Calculated properties

| formula | symmetry | system | functional | remark | result |
|---|---|---|---|---|---|
| WZnMg2O6 | R3, #146 | Ag_Mg (site 2 of 2), 1 in 8 | PBEsol+SOC | - | net μ_spin per cell 0.992 μ_B; largest on-site spin moment 0.392 μ_B; maximum absolute local orbital moment 0.076 μ_B |
| GaInO3 II | - | Ru_In, 1 in 6 | optB88-vdW | - | net μ_spin per cell 1.063 μ_B; largest on-site spin moment 0.874 μ_B |
| Cs2PdS2 | Immm | P substituting for S, 1 in 14 | WC | - | net μ_spin per cell 1 μ_B; largest on-site spin moment 0.536 μ_B |
| ScKS2 | R-3m, #166 | P_S, 1 in 14 | r²SCAN+D3(BJ)-ATM | - | net μ_spin per cell 1 μ_B; largest on-site spin moment 0.491 μ_B |
| ZnFr2Te2 | C2/c, #15 | neutral V_Zn, 30-atom cell | GGA-PBEsol | - | net μ_spin per cell 2 μ_B; largest on-site spin moment 0.230 μ_B |
| Sn4HfS3Se7 | P3m1, #156 | Fe_Sn (site 3 of 4), 1 in 12 | r²SCAN+rVV10 | - | net μ_spin per cell 1.956 μ_B; largest on-site spin moment 2.273 μ_B |
| Sr2Sb | I4/mmm, #139 | Sn_Sb, 1 in 10 | LDA | - | net μ_spin per cell 1 μ_B; largest on-site spin moment 0.033 μ_B |
| HgCu2O4 | I41/amd, #141 | neutral V_Hg, 28-atom cell | r²SCAN+D4 | - | net μ_spin per cell 2 μ_B; largest on-site spin moment 0.340 μ_B |
| TaCaNO2 | I4/mcm, #140 | W_Ta, 1 in 8 | r²SCAN+rVV10 | doubtful: the moment doesn't fit the electron count, so bands are partly filled on this k-mesh | net μ_spin per cell 0.510 μ_B; largest on-site spin moment 0.237 μ_B |
| scheelite-type YVO4 | I41/a | neutral O vacancy, 24-atom cell | r²SCAN | - | net μ_spin per cell 2 μ_B |
| ZnMnBaSe3 | Cmcm, #63 | - | r²SCAN+rVV10 | - | net μ_spin per cell 30 μ_B; largest on-site spin moment 4.612 μ_B |
| wolframite-type ScTaO4 | P2/c | Ni substituting for Sc, 1 in 8 | r²SCAN | - | net μ_spin per cell 3 μ_B; largest on-site spin moment 2.028 μ_B |
| Zn7S2Se5 | Cm, #8 | neutral V_Zn (site 6 of 7), 42-atom cell | GGA-PBEsol | doubtful: the moment doesn't fit the electron count, so bands are partly filled on this k-mesh | net μ_spin per cell 0.755 μ_B; largest on-site spin moment 0.085 μ_B |
| AlKS2 | C2, #5 | neutral K_i, 32-atom cell | r²SCAN | doubtful: the moment doesn't fit the electron count, so bands are partly filled on this k-mesh | net μ_spin per cell 0.750 μ_B; largest on-site spin moment 0.030 μ_B |
| Mn2Sc2CSi2 | I4/mmm, #139 | neutral Sc_i, 35-atom cell | GGA-PBEsol | doubtful | net μ_spin per cell 3.532 μ_B |
| PdBi2MnO6 | R3 | Cr substituting for Mn, 1 in 4 | r²SCAN | not the ground state; doubtful: the moment doesn't fit the electron count, so bands are partly filled on this k-mesh | net μ_spin per cell 12.33 μ_B; largest on-site spin moment 2.966 μ_B |
| Cs2IrPdO6 | P-3m1 | neutral H interstitial, 30-atom cell | rSCAN | not the ground state | net μ_spin per cell 8 μ_B; largest on-site spin moment 1.454 μ_B |
| β-TeO3 | - | In_Te, 1 in 8 | SCAN | - | net μ_spin per cell 3 μ_B; largest on-site spin moment 0.300 μ_B |
| orthorhombic BeSiN2 | Pna21, #33 | Sb_Be, 1 in 8 | r²SCAN+D3(BJ) | - | net μ_spin per cell 1 μ_B |
| Mg2MnCl6 | - | neutral Mn-on-Mg antisite in a sheet, 27-atom cell | vdW-DF | - | net μ_spin per cell 20 μ_B; largest on-site spin moment 4.621 μ_B |
| AlGa2N3 | P-4m2, #115 | neutral V_Ga (site 1 of 3), 48-atom cell | r²SCAN | doubtful: the cell, or its vacuum, may be too small for this result | net μ_spin per cell 1 μ_B; largest on-site spin moment 0.398 μ_B |
| MnMg3N3 | Cmcm, #63 | C_N (6-fold site), 1 in 12 | LDA | - | net μ_spin per cell 1 μ_B; largest on-site spin moment 1.925 μ_B |
| ScRbCs2At6 | Fm-3m, #225 | neutral Sc_i, 30-atom cell | GGA-PBEsol | doubtful: the moment doesn't fit the electron count, so bands are partly filled on this k-mesh | net μ_spin per cell 1.422 μ_B; largest on-site spin moment 0.707 μ_B |
| alpha-FeSO4 | - | neutral Fe_S, 36-atom cell | HISS | - | net μ_spin per cell 32 μ_B; largest on-site spin moment 4.045 μ_B |
| Sr2ZnNSb | P21/m | neutral Sb-on-Zn antisite, 30-atom cell | r²SCAN+D3(BJ) | - | net μ_spin per cell 1 μ_B; largest on-site spin moment 0.181 μ_B |
| AgCu2PSe4 | I-42m | Mn substituting for Cu, 1 in 8 | PBEsol+SOC | - | net μ_spin per cell 4.072 μ_B; largest on-site spin moment 3.843 μ_B; maximum absolute local orbital moment 0.039 μ_B |
| Al2O3 | Pbcn, #60 | Sn_Al, 1 in 16 | BEEF-vdW | doubtful: the cell isn't fully relaxed | net μ_spin per cell 0.924 μ_B; largest on-site spin moment 0.362 μ_B |
| AcCsTe2 | R-3m, #166 | Sb_Te, 7.14% Sb | GGA-PBEsol | - | net μ_spin per cell 1 μ_B; largest on-site spin moment 0.444 μ_B |
| K2Ca2SbBi | P4mm, #99 | Ge_Bi, 1 in 4 | r²SCAN | - | net μ_spin per cell 1 μ_B; largest on-site spin moment 0.392 μ_B |
| β-HgS | F-43m | Pb substituting for Hg, 3.7% Pb | r²SCAN | doubtful | net μ_spin per cell 0.250 μ_B; largest on-site spin moment 0.045 μ_B |
| HfV2WO10 | P4 | neutral V vacancy, 28-atom cell | mBJ | - | net μ_spin per cell 1 μ_B; largest on-site spin moment 0.253 μ_B |
| SnZr3O8 | P-43m, #215 | Bi_Sn, 1 in 4 | r²SCAN | - | net μ_spin per cell 1 μ_B; largest on-site spin moment 0.157 μ_B |